[r2SCAN] rhombohedral Ge1 O3 Ti1 [R-3], freestanding sheet, 1 monolayer: calculated smallest direct gap = 2.275 eV
[LDA] rhombohedral Al3 N1 O3 [R-3m], C-for-N substitution (CN), substitution level 1/4 (remark: doubtful: it includes the strain energy of another functional's geometry): substitution energy E_sub = 6.12 eV
[PBE] orthorhombic Al2 O5 Si1 (001) surface [Cmcm], 4.5 Å thick film: CBM depth below vacuum = 2.34 eV
[RPBE] triclinic C4 Nb1 Ta2 Ti1 [P-1]: electronic density of states near the Fermi level (within about 0.4 eV) = 0.327 states/eV per atom
[revPBE] HfNbCN [P3m1], W substituting for Nb, 25% W (remark: doubtful): electronic density of states near the Fermi level (within about 0.4 eV) = 0.268 states/eV per atom
[PBEsol] trigonal Hf1 N3 Ti1 Zr1 [P3m1], neutral Zr antisite on the Ti site (ZrTi), calculated in a cell of 24 atoms: average outward displacement of the defect's nearest neighbors = 0.054 Å, maximum change in position of a host atom = 0.060 Å
[r2SCAN+rVV10] As2Se3 [C2/m], neutral Se vacancy (site 2 of 3), 30-atom cell, As-rich (remark: doubtful: it includes the strain energy of another functional's geometry): formation enthalpy = 0.86 eV
[PBE] Al3B2P5 [Cm], S substituting for P (next to 1 Al and 3 B), 1 in 15: substitution energy E_sub = 0.59 eV
[optB88-vdW] hexagonal Mo1 Se2 Te2 W1 [P-6m2], neutral Se antisite on the W site (SeW), 24 atoms per supercell, pure elements as reference (remark: doubtful: it includes the strain energy of another functional's geometry): formation enthalpy = 3.66 eV
[PBE] YAlO3 [R-3c]: unit cell dimension a = 5.305 Å, lattice constant c = 12.75 Å, calculated density = 5.254 g/cm³, mean nearest-neighbour distance = 1.975 Å, separation of the closest pair of atoms = 1.908 Å; vs experimental value: YAlO3 (Pnma): density 5.37 g/cm³ (298 K, Ce-activated)
[PBEsol] tetragonal Al5 P3 Sb2 (100) surface [I-4m2], 6.1 Å thick film: vacuum work function = 5.01 eV
[PBE] monoclinic Ag1 Al2 Cu1 [P2/m]: electronic density of states near the Fermi level (within about 0.4 eV) = 0.350 states/eV per atom
[LDA] Ta2W2CN3 [Cmm2], neutral N vacancy (next to 4 Ta and 2 W), 32-atom cell: electronic density of states near the Fermi level (within about 0.4 eV) = 0.284 states/eV per atom
[optB88-vdW] monoclinic Al3 As1 Ga1 In2 Sb5 [Cm]: formation energy referenced to the Cm phases of In2GaAl3Sb6 and In2GaAl3As6 = 4.889 meV atom⁻¹
[r2SCAN] C14 YOs2 [P63/mmc]: electronic density of states near the Fermi level (within about 0.4 eV) = 0.866 states/eV per atom
[PBE] RuCS [Pmn21], (100) surface, 5.7 Å film: vacuum work function = 4.61 eV